{"compound": "MgO3Zn2", "space_group": "P3m1", "system": "neutral Mg vacancy (VMg) (site 2 of 2), 36-atom cell", "method": "PBEsol", "remark": "doubtful: the moment doesn't fit the electron count, so bands are partly filled on this k-mesh", "net magnetic moment of the simulation cell (spin only) [μ_B]": 1.84, "max. atomic spin moment ms [μ_B]": 0.311}
{"compound": "Al2NiRu", "space_group": "P4/mmm", "method": "MACE-MPA-0 (machine-learned potential)", "remark": "without LO-TO splitting", "highest phonon wavenumber at q = 0 (without LO–TO splitting) [cm^-1]": 375}
{"compound": "(110)-oriented CuPt surface", "space_group": "P4/mmm", "system": "7.8 Å film", "method": "LDA", "calculated energy band gap [eV]": 0.00}
{"compound": "In4SbAs3", "space_group": "P-43m", "method": "revPBE+D3", "calculated E_gap (HOMO-LUMO) [eV]": 0.000}
{"compound": "3R-molybdenum(IV) selenide", "system": "2D slab, 1 layer", "method": "LDA", "electron affinity (EA) [eV]": 4.15}
{"compound": "Ba2ZrPbO6", "space_group": "Fm-3m", "system": "La substituting for Ba, 1 in 8", "method": "vdW-DF-C09", "remark": "doubtful: it includes the strain energy of another functional's geometry", "substitution energy [eV]": 0.10}
{"compound": "tantalum(IV) carbide (TaC)", "space_group": "F-43m", "system": "(110)-oriented surface, 5.1 Å film", "measured": "TaC (Fm-3m): work function = 3.93 eV (298 K)", "method": "PBE", "workfunction [eV]": 3.83}
{"compound": "(010)-oriented GeSb2SnTe5 surface", "space_group": "Cm", "system": "6.2 Å film", "method": "PBE", "E_surf [J m⁻²]": 0.08}